{"formula": "cubic manganese monoarsenide", "sg": "Fm-3m, no. 225", "xc": "r2SCAN meta-GGA", "density [g/cm³]": 6.04, "energy above competing phases [meV/atom]": 49, "cohesive energy [eV/atom]": 3.45, "states at Fermi level [per eV per atom]": 0.30, "experiment": "MnAs (P63/mmc): density = 6.17 g/cm³ (powder, 293 K)"}
{"formula": "triclinic MoNaSi2O6", "sg": "P-1, no. 2", "xc": "r2SCAN meta-GGA", "density [g/cm³]": 4.09, "energy above competing phases [meV/atom]": 10, "cohesive energy [eV/atom]": 5.91}